Calculated properties

[r2SCAN+U+rVV10] Cu5ZnRuV6O23 (P2_1): formation energy = -1.67 eV per atom
[r2SCAN+rVV10] PbZn2Re2TeO14 (P-31c): formation energy = -1.47 eV per atom
[DFT (r2SCAN)] Re12B18H (P31m), no spin: formation energy = -0.37 eV per atom
[DFT (r2SCAN)] MgPdAl (Pnma): formation energy = -0.64 eV per atom
[DFT (r2SCAN)] YNb2Pd9 (I4/mmm): formation energy = -0.56 eV per atom
[DFT (r2SCAN)] Ba3SnGe3Se (Fmm2): formation energy = -1.08 eV per atom
[DFT (r2SCAN)] Fe3Au2Al2 (I4/mmm): formation energy = -0.09 eV per atom
[DFT (r2SCAN)] Na2Tl5Ag3Mg2Hg2S14 (C222): formation energy = -0.54 eV per atom
[DFT (r2SCAN)] Y2Zr6N9 (P-31m): formation energy = -1.89 eV per atom
[r2SCAN+rVV10] Li2Ni12As7 (P-6): formation energy = -0.37 eV per atom
[r2SCANh] La7Cu8RhO16 (P2/m): formation energy = -2.29 eV per atom
[DFT (r2SCAN)] Hf3Ta3C5 (Cm): formation energy = -0.92 eV per atom
[r2SCAN+rVV10] tetragonal ZrOS (P4/nmm): formation energy = -2.84 eV per atom
[DFT (r2SCAN)] SrSi7P10 (P1): formation energy = -0.34 eV per atom
[DFT (r2SCAN)] Ta2C3 (I-43d): formation energy = 0.17 eV per atom
[DFT (r2SCAN)] Ba2Sc12Pd10CuSb12S2 (Pmm2): formation energy = -1.21 eV per atom